Ge2 Ir1 Ni3 Si2 (Pm, #6) | DFT (PBE) | mean interatomic distance between iridium and its 10 nearest neighbouring atoms: 2.608 Å
Fe6 Ir1 Ni3 Ru2 (Cmmm, #65) | DFT (PBEsol) | mean interatomic distance between iridium and its 10 nearest neighbouring atoms: 2.557 Å
Mn3CoIr2Ge6 (Cmmm) | DFT (PBEsol) | mean interatomic distance between iridium and its 10 nearest neighbouring atoms: 2.556 Å
Co2 Ir1 Ni4 Pt1 Si8 (Cm, #8) | DFT (PBEsol) | mean interatomic distance between iridium and its 10 nearest neighbouring atoms: 2.544 Å | mean interatomic distance between platinum and its 10 nearest neighbouring atoms: 2.561 Å